Calculated properties

europium gallium hydride (EuGa2H8) (space group I4/m) was studied in r2SCAN+U, with Eu²⁺ and U = 5 eV, where its lowest empty 4f level in r2SCAN+U equals 11.2 eV and its uppermost filled 4f level position calculated with r2SCAN + Hubbard U equals 0.9 eV.
Within GGA-PBE, SrMn2N2 (space group P-3m1) is found to have a V/N of 13 A^3/atom.